1. TiMoTe4 (Pmn21): rev-vdW-DF2 near-Fermi-level density of states (DOS, window half-width ≈ 0.4 eV) 0.664 states/eV per atom
2. TaWSe4, sheet: DFT (LDA) near-Fermi-level density of states (DOS, window half-width ≈ 0.2 eV) 0.447 states/eV per atom
3. Cs2SiF6 (Fm-3m), with the lattice vectors of Cs2GeF6: DFT (PBEsol) mean nearest-neighbour (NN) spacing 2.043 Å, mean distance d_avg of the 6 nearest atoms from the Si site 1.711 Å
4. VSn2S6 (P-3m1): PBE+D3(BJ) E_f -0.6 eV atom⁻¹